Simulation summary

We ran r2SCAN+U+rVV10 shifted to the HSE06 gap on Cs2CaVBr6 in R-3m and found that its ordinary refractive index at 589 nm is 1.80 and its n (E ∥ c, λ = 589 nm) is 1.82.

When tetragonal Ba6MgZn in #139 is calculated with DFT-r2SCAN, the Bader volume averaged over Ba sites is 52.9 Å^3, the Bader volume averaged over Mg sites is 50.3 Å^3 and the Bader volume averaged over Zn sites is 48.4 Å^3.

When cubic Rb6CdBr8 in #225 is calculated with r2SCAN+rVV10, the ΔE(VB1–VB2) is 0.00 eV.

We ran DFT-r2SCAN on orthorhombic HfNb3 in #71 and found that its density of electronic states at εF is 1.42 per eV per atom.

We ran r2SCAN+rVV10 on monoclinic C11H11NO2 in #11 and found that its me* (DOS) is 4.3 mₑ, its conduction-band effective DOS at 300 K is 2.2e+20 per cm³, its CB1–CB2 separation is 0.28 eV, its mh* is 4.3 mₑ, its hole DOS effective mass is 5.2 mₑ and its effective valence band density of states (300 K) is 2.9e+20 per cm³.

When tetragonal Ba2AuZn in #123 is calculated with DFT-r2SCAN, the Bader volume averaged over Ba sites is 29.2 Å^3, the Bader volume averaged over Au sites is 37.5 Å^3 and the Bader volume averaged over Zn sites is 35.2 Å^3.

When monoclinic Rb3LaSc2Te6 in #12 is calculated with r2SCAN+rVV10, the cell volume per atom is 36 Å³ per atom.

When orthorhombic Mg3PdZn2 in #65 is calculated with DFT-r2SCAN, the elastic modulus c44 is 67.7 GPa, the elastic modulus c55 is 68.2 GPa and the elastic modulus c66 is 14.4 GPa.

When hexagonal GdReH9 in #194 is calculated with DFT-r2SCAN, the Re quadrupolar coupling constant CQ (absolute value) is 97.2 MHz and the position of the highest-frequency peak in the rhenium NQR spectrum is 27.7 MHz.

We ran r2SCAN+rVV10 on CH5NTeZn in Pbca and found that its rate of change of the band gap with pressure is 217 meV/GPa, its calculated volumetric deformation potential of the energy gap is -3.14 eV, its calculated aV (lowest direct gap) is -3.17 eV and its bulk modulus is 14.5 GPa.

When orthorhombic RbBeP in #62 is calculated with r2SCAN+rVV10, the Rb-site Vzz is 3.07 ×10²¹ V/m², the (Vxx − Vyy)/Vzz at the Rb site is 0.45, the Rb quadrupolar coupling constant CQ (absolute value) is 9.90 MHz, the position of the highest-frequency peak in the rubidium NQR spectrum is 5.12 MHz, the Be-site Vzz is 0.90 ×10²¹ V/m² and the (Vxx − Vyy)/Vzz at the Be site is 0.22.

When monoclinic C9H12N2O in #4 is calculated with r2SCAN+rVV10 shifted to the HSE06 gap, the threshold energy for direct absorption of 1 per micrometer is 3.81 eV, the calculated absorption onset energy minus bandgap is 0.01 eV, the threshold energy for direct absorption of 10 per micrometer is 3.85 eV, the 589 nm absorption coefficient due to k-conserving transitions is 0.00 per μm and the η_max of an ideal 0.5 μm thick solar cell (direct transitions only) is 0.2 %.

We ran DFT-r2SCAN on Ti12PdIn3 in P4/mmm and found that its paramagnetic Curie–Weiss temperature is 350 K.

When tetragonal Na4Pb in #87 is calculated with DFT-r2SCAN, the Pb 6s contribution to N(EF) in states per eV per Pb atom is 0.014 and the Pb 6p contribution to N(EF) in states per eV per Pb atom is 0.74.

We ran r2SCAN+U+rVV10 on orthorhombic KCu2Cl4 in #70 and found that its Cu 3d contribution to N(EF) in states per eV per Cu atom is 1.50 and its Cl 3p contribution to N(EF) in states per eV per Cl atom is 0.53.

We ran DFT-r2SCAN on trigonal La4Ag3Ga2 in #164 and found that its density of electronic states at εF is 1.00 per eV per atom.